Simulation summary

Brittle cleavage along a (0001) sheet of W solutes occupying Ru lattice sites in Ru [P63/mmc, No. 194] (Γ_W = 3.95 nm⁻² (1 per 4 primitive 2D cells), cell charge q = 0, cleaved between atomic planes spaced by 2.13 Å) was studied in RPBE on rescaled r²SCAN geometries (remark: not checked against measurements), where its change in the rigid work of separation per W atom (from the pure crystal's) equals 0.26 eV, its peak traction (in rigid separation, estimated at r2SCAN's peak opening) equals 36.0 GPa and its relative change in the peak traction (from the pure crystal's, estimated at r2SCAN's peak opening) equals 3.0 %.